DFT results

* isolated Co adatom on Ru(0001): r2SCAN+rVV10 nearest-neighbor Ru distance at the saddle point of the minimum-barrier hop 2.39 Å, height above the topmost atom of the clean surface at the saddle point of the lowest-barrier hop 1.91 Å, Bader charge in the transition state (TS) of the easiest hop 0.24 e, abs(ms) of the adatom from Hirshfeld partitioning, saddle point of the lowest-barrier hop 2.22 μB
* a single Ru adatom on bare RuAl(110): rev-vdW-DF2 (remark: functionals disagree on its spin) nearest-neighbor Ru distance at the saddle point of the minimum-barrier hop 2.28 Å, height above the topmost atom of the clean surface at the saddle point of the lowest-barrier hop 1.71 Å, Bader charge in the transition state (TS) of the easiest hop -0.70 e, abs(ms) of the adatom from Hirshfeld partitioning, saddle point of the lowest-barrier hop 0.00 μB
* a single Mo adatom on one layer of pseudomorphic Ru on Ir(111): r2SCAN+rVV10 (remark: the program warned about an electronic state; the added element's arrangement is assumed) nearest-neighbor Ru distance at the saddle point of the minimum-barrier hop 2.25 Å, height above the topmost atom of the clean surface at the saddle point of the lowest-barrier hop 1.71 Å, Bader charge in the transition state (TS) of the easiest hop 0.52 e, abs(ms) of the adatom from Hirshfeld partitioning, saddle point of the lowest-barrier hop 0.00 μB
* single Cu adatom on Ru(1 ML, pseudomorphic)/Rh(111): DFT (PBEsol) (remark: the added element's arrangement is assumed) nearest-neighbor Ru distance at the saddle point of the minimum-barrier hop 2.41 Å, height above the topmost atom of the clean surface at the saddle point of the lowest-barrier hop 1.93 Å, Bader charge in the transition state (TS) of the easiest hop 0.10 e, abs(ms) of the adatom from Hirshfeld partitioning, saddle point of the lowest-barrier hop 0.00 μB
* single Mo adatom on Ru(1 ML, pseudomorphic)/Cu(111): DFT (PBEsol) (remark: the added element's arrangement is assumed) nearest-neighbor Ru distance at the saddle point of the minimum-barrier hop 2.31 Å, height above the topmost atom of the clean surface at the saddle point of the lowest-barrier hop 1.70 Å, Bader charge in the transition state (TS) of the easiest hop 0.58 e, abs(ms) of the adatom from Hirshfeld partitioning, saddle point of the lowest-barrier hop 0.00 μB